DFT results

Compound, Symmetry, Case, Theory, Remark, Result
Nd2VCrO6, #123, -, DFT (PBE), -, mean density of states in a window of roughly ±0.2 eV centred on E_F 1.531 states/eV per atom; spin polarisation near the Fermi level 80.87 %; largest atomic spin magnetic moment 3.161 μ_B
LiSrTiH6, F-43m, -, PET-OMat-S (machine-learned potential), -, ΔH_f -0.2 eV/atom
Zr3Ge3N8, #5, -, DFT (r2SCAN), -, length of lattice vector a 9.646 Å; unit cell dimension b 7.554 Å; c-axis lattice parameter 6.793 Å; mass per unit volume 5.603 g cm⁻³; mean nearest-neighbor separation 1.890 Å; angle between the a and c axes of the conventional cell 133.7 degrees
MgCuF4, #65, -, DFT (PBEsol), -, atomic volume 11 Å^3/atom
BaFeCO2, #123, -, LAK, -, mean density of states in a window of roughly ±0.2 eV centred on E_F 0.151 states/eV per atom; spin polarisation near the Fermi level 14.92 %; largest atomic spin magnetic moment 3.261 μ_B
SnMoSe4, #187, -, DFT-LDA, doubtful: it includes the strain energy of another functional's geometry, ΔH_f -0.3 eV/atom
ordered AlP0.25As0.25Sb0.5, #40, -, DFT (PBE), doubtful, electron effective mass m* 0.30 m_0
TiCoAl2, #225, -, EAM (force field), doubtful: the cell is unstable against strain in DFT, elastic tensor component C11 37.74 GPa; elastic tensor component C12 91.32 GPa; elastic tensor component C44 34.96 GPa
MnZn2Bi2O8, P21/c, -, PBE+U, -, ΔH_f -1.5 eV/atom
Pt3TeO6, R3, -, DFT (r2SCAN), doubtful: it includes the strain energy of another functional's geometry, ΔH_f -0.3 eV/atom
carbon, #148, -, LCBOP (force field), -, energy difference ΔE relative to the diamond-type (A4) structure 1245 meV atom⁻¹
CsTlF3, #225, -, SevenNet-l3i5 (machine-learned potential), -, atomic volume 23 Å^3/atom
Ta4Nb4SiCN4, #21, -, DFT (PBEsol), -, mean density of states in a window of roughly ±0.4 eV centred on E_F 0.426 states/eV per atom
Ti2Nb2VN5, #107, biaxially strained by -2% in the (100) plane, BLYP, doubtful, strain energy per atom 11.80 meV atom⁻¹
ordered Ga0.6Al0.4As0.2Sb0.8, #8, biaxially strained by -3% in the (001) plane, MACE-MPA-0+D3(BJ) (machine-learned potential), -, strain energy per atom 13.89 meV atom⁻¹; average in-plane stress (σ_xx + σ_yy)/2 (tensile > 0) -2.739 GPa
ordered Ba0.5Sr0.5HfO3, #123, uniaxial [001] strain of -1.2%, DFT (PBEsol), -, atomic volume 14 Å^3/atom
ordered ZnS0.5Se0.5, #156, biaxially strained by +3% in the (0001) plane, DFT (PBEsol), -, atomic volume 22 Å^3/atom
NbReSi4, #12, "under biaxial strain of +2.4% in the (001) plane, other dimensions fixed", DFT (PBE), -, mean nearest-neighbor separation 2.664 Å; minimum first-shell coordination distance d_min of Nb 2.671 Å; longest Nb bond length in the first coordination shell 2.706 Å
Cu2AuSn, #225, -, DFT-LDA, doubtful: it includes the strain energy of another functional's geometry, ΔH_f 0.0 eV/atom
HfSnSe4, #115, at 1.5 gigapascals, DFT (PBE), -, computed energy gap 0.0 eV
ordered HfS0.5Se1.5, #164, "P-3m1 ordering, 25% unlike pairs", PET-OMat-S+D3(BJ) (machine-learned potential), -, bulk modulus 39 GPa
ordered ZnSe0.75Te0.25, #156, -, DFT-LDA, without LO-TO splitting, highest-frequency Γ mode without LO–TO splitting 246 1/cm
lanthanum lutetium oxide, #62, uniaxial [001] strain of +2%, SCAN, -, strain energy per atom 3.771 meV atom⁻¹; stress along the uniaxial loading direction (positive for tension) 4.189 GPa
TaMoS2Te2, #187, uniaxial [0001] strain of +1.6%, DFT (PBEsol), -, mean density of states in a window of roughly ±0.2 eV centred on E_F 0.688 states/eV per atom